Computed values

Calculations on monoclinic zinc tungstate (ZnWO4) (space group P2/c, #13) (+2% uniaxial deformation along [010], cell otherwise fixed) with HSE06+BSE yield an electron–hole binding energy of the lowest direct excitonic state of 0.421 eV, a lowest optically allowed excitonic transition energy of 4.123 eV and a n_BSE(589 nm) of 2.317. In experiments on unstrained ZnWO4 (P2/c), the refractive index is 2.19 (single crystal, at 633 nm). Calculations on BeOsPb (space group I4mm) with MACE-MPA-0 (machine-learned potential) yield a ΔH_f of 0.41 eV/atom. Calculations on orthorhombic Y2Ir2Ag (space group Immm, #71) with PBEsol yield a ΔH_f of -0.60 eV/atom. With OFR2, we obtain for tetragonal silicon diselenide (SiSe2) (space group P4_12_12, #92) a density of states within about 0.4 eV of the Fermi energy of 0.195 states/eV per atom. With LDA, we obtain for hexagonal PdNiAs (space group P-62m, #189) a mean atomic volume of 13.2 Å³ per atom. With PET-OMat-S (machine-learned potential), we obtain for monoclinic niobium diphosphide (NbP2) (space group C2/m, #12) (under uniaxial strain of +3.6% in the [010] direction) (remark: without LO-TO splitting) a highest-frequency Γ mode without LO–TO splitting of 404 cm^-1. Calculations on monoclinic Zr2CrMn2Fe (space group C2/m, #12) with SevenNet-0 (machine-learned potential) yield an incompressibility of 150 GPa. With PBEsol+D3, we obtain for InAlN2 (space group R3m) (+1.6% biaxial strain in the (10-10) plane) a strain energy of 6.079 meV atom⁻¹ and a half-trace of the in-plane stress tensor (compression negative) of 4.659 GPa. Calculations on trigonal Sc2GaAlN4 (space group P3m1, #156) with HSE06 (remark: without LO-TO splitting) yield a highest-frequency Γ mode without LO–TO splitting of 769 cm^-1. Calculations on rhombohedral NiGeSb (space group R-3m, #166) with PET-OMat-S (machine-learned potential) yield a ΔH_f of -0.14 eV/atom. With r²SCAN+D3(BJ), we obtain for monoclinic germanium disulfide (GeS2) (space group P2_1/c, #14) an ω_max(Γ) of the simulation cell of 436.3 cm^-1. Calculations on trigonal silver aluminium sulfide (AgAlS2) (space group P3m1, #156) (+1.5% equibiaxial strain in (11-20)) with HSE06 yield a calculated energy band gap of 2.86 eV. As measured, unstrained AgAlS2 (chalcopyrite, I-42d) has a band gap of 3.13 eV.